Simulation summary

* monoclinic Ga1 In1 O4 Zn1 in P2/m, Zn-on-Ga antisite neighboring a Sn-on-Ga substitution (Zn<sub>Ga</sub>–Sn<sub>Ga</sub>), chemically ordered cations, lowest-energy relaxed structure in each charge state: HSE06 (remark: the supercell may bias an open shell's anisotropy; not checked against measurements) lowest principal value of the elastic dipole (positive if it expands the crystal) (charge +1, Fermi level at the valence band top) 11.9 eV, middle principal value of the elastic dipole (positive if it expands the crystal) (charge +1, Fermi level at the valence band top) 13.0 eV, highest principal value of the elastic dipole (positive if it expands the crystal) (charge +1, Fermi level at the valence band top) 16.6 eV
* monoclinic HfO<sub>2</sub>, Co in an interstitial position (Co<sub>i</sub>), most stable configuration on the diffusion path: r²SCAN (remark: a rival form or path lies close; the supercell may bias an open shell's anisotropy; not checked against measurements) lowest principal value of the elastic dipole (positive if it expands the crystal) (charge +2, Fermi level at the valence band top) 1.0 eV, middle principal value of the elastic dipole (positive if it expands the crystal) (charge +2, Fermi level at the valence band top) 7.5 eV, highest principal value of the elastic dipole (positive if it expands the crystal) (charge +2, Fermi level at the valence band top) 12.1 eV